formula  symmetry  functional  remark  result
Cu3VSe2S2  Cmm2, no. 35  r2SCAN shifted to the HSE06 gap  -  theoretical onset above band gap 0.56 eV; onset of direct absorption at 10 per μm 2.50 eV; direct absorption at 589 nm 0.00 per μm; efficiency of an ideal solar cell 0.5 μm thick by direct absorption 11.5 %
Sb4(P2Se6)3  P2_1/c, no. 14  r2SCAN+rVV10 shifted to the HSE06 gap  -  theoretical onset above band gap 0.16 eV; onset of direct absorption at 10 per μm 2.52 eV; direct absorption at 589 nm 0.061 per μm; efficiency of an ideal solar cell 0.5 μm thick by direct absorption 17.1 %
Cs2MnSnO4  I-4, no. 82  r2SCAN+U shifted to the HSE06 gap  -  theoretical onset above band gap 0.16 eV; onset of direct absorption at 10 per μm 4.01 eV; direct absorption at 589 nm 0.00 per μm; efficiency of an ideal solar cell 0.5 μm thick by direct absorption 7.4 %
NpTiCl6  C2/m, no. 12  r2SCAN+U+rVV10 shifted to the HSE06 gap  -  theoretical onset above band gap 0.11 eV; onset of direct absorption at 10 per μm 2.27 eV; direct absorption at 589 nm 0.00 per μm; efficiency of an ideal solar cell 0.5 μm thick by direct absorption 16.8 %
Au2Am(SO4)4  C2/m  r2SCAN shifted to the HSE06 gap  -  theoretical onset above band gap 0.05 eV; onset of direct absorption at 10 per μm 2.04 eV; efficiency of an ideal solar cell 0.5 μm thick by direct absorption 18.0 %
CsRb3Zn2Pb2  Pm  r2SCAN shifted to the HSE06 gap  -  theoretical onset above band gap 0.37 eV; onset of direct absorption at 10 per μm 1.46 eV; direct absorption at 589 nm 64 per μm; efficiency of an ideal solar cell 0.5 μm thick by direct absorption 12.6 %
Ba4ErRu3O12  Cm, no. 8  r2SCAN shifted to the HSE06 gap  4f levels left out  theoretical onset above band gap 0.12 eV; onset of direct absorption at 10 per μm 1.80 eV
C32H34N2O2S2  P-1  r2SCAN+rVV10 shifted to the HSE06 gap  -  theoretical onset above band gap 0.40 eV; onset of direct absorption at 10 per μm 1.51 eV; direct absorption at 589 nm 0.38 per μm; efficiency of an ideal solar cell 0.5 μm thick by direct absorption 15.0 %
K2IrH2F8  P2_1/c, no. 14  r2SCAN shifted to the HSE06 gap  -  theoretical onset above band gap 0.05 eV; onset of direct absorption at 10 per μm 5.68 eV; direct absorption at 589 nm 0.00 per μm; efficiency of an ideal solar cell 0.5 μm thick by direct absorption 3.2 %
Rb3NaAg2Sb2  Pm, no. 6  r2SCAN+rVV10 shifted to the HSE06 gap  -  theoretical onset above band gap 0.42 eV; onset of direct absorption at 10 per μm 2.17 eV; direct absorption at 589 nm 7.2 per μm; efficiency of an ideal solar cell 0.5 μm thick by direct absorption 19.7 %
Zr2RuPtSb2  I-42d  r2SCAN shifted to the HSE06 gap  -  theoretical onset above band gap 0.48 eV; onset of direct absorption at 10 per μm 2.31 eV; direct absorption at 589 nm 0.34 per μm; efficiency of an ideal solar cell 0.5 μm thick by direct absorption 15.4 %
strontium tantalum oxynitride  Cc, no. 9  r2SCAN shifted to the HSE06 gap  -  theoretical onset above band gap 0.19 eV; onset of direct absorption at 10 per μm 3.33 eV; direct absorption at 589 nm 0.00 per μm; efficiency of an ideal solar cell 0.5 μm thick by direct absorption 12.5 %
AgCoPdO4  Imma  r2SCAN+U shifted to the HSE06 gap  -  theoretical onset above band gap 0.31 eV; onset of direct absorption at 10 per μm 1.96 eV; direct absorption at 589 nm 19 per μm; efficiency of an ideal solar cell 0.5 μm thick by direct absorption 21.7 %
K3Na2SnBi3  Ibca  r2SCAN+rVV10 shifted to the HSE06 gap  -  theoretical onset above band gap 0.06 eV; onset of direct absorption at 10 per μm 1.12 eV; direct absorption at 589 nm 19 per μm; efficiency of an ideal solar cell 0.5 μm thick by direct absorption 12.4 %
Cs2PbIBrCl2  I4mm, no. 107  r2SCAN shifted to the HSE06 gap + SOC  -  theoretical onset above band gap 0.00 eV; onset of direct absorption at 10 per μm 3.56 eV; direct absorption at 589 nm 0.00 per μm; efficiency of an ideal solar cell 0.5 μm thick by direct absorption 16.4 %
YBiSe3  R3m, no. 160  r2SCAN shifted to the HSE06 gap + SOC  -  theoretical onset above band gap 0.03 eV; onset of direct absorption at 10 per μm 1.69 eV; direct absorption at 589 nm 16 per μm; efficiency of an ideal solar cell 0.5 μm thick by direct absorption 24.2 %
Fe3O4F2  C2/m, no. 12  r2SCAN+U shifted to the HSE06 gap  -  theoretical onset above band gap 0.27 eV; onset of direct absorption at 10 per μm 1.57 eV; direct absorption at 589 nm 21 per μm; efficiency of an ideal solar cell 0.5 μm thick by direct absorption 24.7 %
NbSb3(PO4)6  R3, no. 146  r2SCAN shifted to the HSE06 gap  -  theoretical onset above band gap 0.41 eV; onset of direct absorption at 10 per μm 3.18 eV; direct absorption at 589 nm 0.00 per μm; efficiency of an ideal solar cell 0.5 μm thick by direct absorption 3.6 %
BaAu2GeS4  I222, no. 23  r2SCAN+rVV10 shifted to the HSE06 gap  -  theoretical onset above band gap 1.24 eV; onset of direct absorption at 10 per μm 3.21 eV; direct absorption at 589 nm 0.30 per μm; efficiency of an ideal solar cell 0.5 μm thick by direct absorption 9.3 %
AgCrTiS4  P2/m, no. 10  r2SCAN shifted to the HSE06 gap  -  theoretical onset above band gap 0.03 eV; onset of direct absorption at 10 per μm 1.53 eV; direct absorption at 589 nm 33 per μm; efficiency of an ideal solar cell 0.5 μm thick by direct absorption 22.6 %
RbPu2O7  Imma, no. 74  r2SCAN shifted to the HSE06 gap  -  theoretical onset above band gap 0.39 eV; onset of direct absorption at 10 per μm 2.89 eV; direct absorption at 589 nm 0.00 per μm; efficiency of an ideal solar cell 0.5 μm thick by direct absorption 10.6 %
Na2BiInTe4  P2/m  r2SCAN+rVV10 shifted to the HSE06 gap  -  theoretical onset above band gap 1.02 eV; onset of direct absorption at 10 per μm 1.89 eV; direct absorption at 589 nm 34 per μm; efficiency of an ideal solar cell 0.5 μm thick by direct absorption 7.5 %
bismuth tetroxide  Pnna, no. 52  r2SCAN shifted to the HSE06 gap  -  theoretical onset above band gap 0.09 eV; onset of direct absorption at 10 per μm 2.92 eV; direct absorption at 589 nm 0.00 per μm; efficiency of an ideal solar cell 0.5 μm thick by direct absorption 15.9 %
Ca2ZrSe4  Pbam, no. 55  r2SCAN+rVV10 shifted to the HSE06 gap  -  theoretical onset above band gap 0.40 eV; onset of direct absorption at 10 per μm 2.80 eV; direct absorption at 589 nm 3.8 per μm; efficiency of an ideal solar cell 0.5 μm thick by direct absorption 20.0 %